Calculated properties

According to r²SCAN, the (0 0 1) GaPdPt₂ surface [#123] has a surface energy of 1.60 J/m².